Simulation summary

* Li5NiO4 (Aea2): r2SCAN+U largest atomic magnetic moment 1.90 μ_B, μ_0M_s 0.00 T, energy of the lowest non-ferromagnetic order relative to the ferromagnetic state -6 meV per magnetic atom